RPBE//r2SCAN+rVV10 predicts that hydroxylated α-Al₂O₃(0001) with 15.3 bridging OH/nm², after adsorption of 1.5 HCl/nm² (in-plane supercell area: 1.37 nm2) has a ΔE_vac vs. the unmodified surface (referenced to the potential deep in the slab) of 1.91 eV.
r2SCAN+rVV10 gives HF-covered hydroxylated monoclinic HfO₂(1̄11) (terminal OH 2.3 nm⁻², bridging OH 2.3 nm⁻², HF 6.1 nm⁻²) (in-plane supercell area: 1.31 nm2) (remark: a rebuilt layer, which a real surface needn't reach) a ΔE_vac vs. the unmodified surface (referenced to the potential deep in the slab) of 0.19 eV.